{"compound": "amorphous SiO2 bearing 4.1 OH groups per square nanometer", "system": "adsorbed product of the step O-SiHMe(OEt)* + H2O → O-SiHMe(OH)* + EtOH (earlier: SiHMe(OEt)2 binds at O-H and loses OEt as EtOH), adsorbed at a surface density of 0.69 × 10¹⁴ per cm²", "method": "r²SCAN on r²SCAN+rVV10 geometries", "remark": "one small patch, and a learned potential made the glass; the surface is metastable, as it has a lower form; the product may have lower forms", "adsorbate-induced vacuum level shift relative to the adsorbate-free surface [eV]": 0.10}
{"compound": "(0001) face of beta-Si3N4 bearing 6.0 NH2 and 6.0 NH species per square nanometre", "system": "adsorbed product of the step N-SiH(NMe2)2* + H → N-SiH(NMe2)(NMeCH2)* + H2 (earlier: SiH(NMe2)3 binds at N-H and loses NMe2 as HNMe2), adsorbed at a surface density of 0.67 × 10¹⁴ per cm²", "method": "r²SCAN on r²SCAN+rVV10 geometries", "remark": "the product may have lower forms", "adsorbate-induced vacuum level shift relative to the adsorbate-free surface [eV]": 0.30}